Simulation summary

Task: estimate the r2SCAN+rVV10 with HSE06 band edges result for a TaN(11-20) (P-6m2) contact on rhombohedral Al2O3(01-12) (remark: this method failed a lab check: a barrier's change between two metals on one substrate).
Answer: Schottky barrier Φ_n 3.70 eV and Schottky barrier Φ_p 4.50 eV

Q: What does r2SCAN+rVV10 give for Cu(111)/TiN(110)?
A: The interfacial cleavage energy is 2.67 J/m^2, the W_ad (capped at 2γ_metal) is 2.67 J/m^2, the θ_c is 63.7 degrees and the equilibrium interface separation d_eq is 2.13 angstrom.

Task: estimate the r2SCAN+rVV10 with HSE06 band edges result for the La2O2S(01-11)/RbHoSe2(10-14) interface, lattice match 3 (remark: 4f levels left out).
Answer: valence band discontinuity ΔE_v (positive if higher in La2O2S) -1.26 eV and conduction band discontinuity ΔE_c (positive if higher in La2O2S) 0.254 eV

Task: estimate the r2SCAN+rVV10 result for I41/amd Sn(101) on P-3m1 Ti2O(0001), fit 2.
Answer: work of separation (WoS) 2.93 J/m^2, shortest film–substrate distance 2.79 angstrom and Φ(Sn) − Φ(Ti2O) -0.637 eV

Q: What does r2SCAN+rVV10 give for the Ca4P2O(001)/SiO2(001) (P41212) interface?
A: The shortest film–substrate distance is 2.18 angstrom.

Q: What does r2SCAN+rVV10 with HSE06 band edges give for a ZrRu(100) contact on Cu2HgSiSe4(010) (remark: this method failed a lab check: a barrier's change between two metals on one substrate)?
A: The Schottky barrier Φ_n is 0.328 eV and the Schottky barrier Φ_p is 0.712 eV.

Q: What does r2SCAN give for Er on InGaP2(001)?
A: The energy per unit interface area is -3.28 J/m^2.

Task: estimate the r2SCAN result for Ti2NbO6 [P-31m, #162].
Answer: net magnetic moment μ 0.1 μB per atom

Task: estimate the r2SCAN+rVV10 with HSE06 band edges result for a Bi(0001) contact to monolayer PtS2 (remark: this method failed a lab check: a barrier's change between two contacts, against spectra).
Answer: Schottky barrier Φ_n 0.492 eV and Schottky barrier Φ_p 2.16 eV

Task: estimate the r2SCAN+rVV10 result for R3m ZrCl2(0001) on Pm-3m BaSnO3(100).
Answer: work of separation (WoS) 0.385 J/m^2, shortest film–substrate distance 3.03 angstrom and interfacial dipole energy -0.659 eV

Task: estimate the r2SCAN+rVV10 result for the InNbO4(110)/SiC(110) (F-43m) interface.
Answer: work of separation (WoS) 2.43 J/m^2, shortest film–substrate distance 1.68 angstrom and interfacial dipole energy -0.876 eV

Task: estimate the r2SCAN+rVV10 with HSE06 band edges result for R-3c GaF3(10-14) on Ia-3 Sc2O3(110).
Answer: valence band discontinuity ΔE_v (positive if higher in GaF3) -2.79 eV and conduction band discontinuity ΔE_c (positive if higher in GaF3) -0.710 eV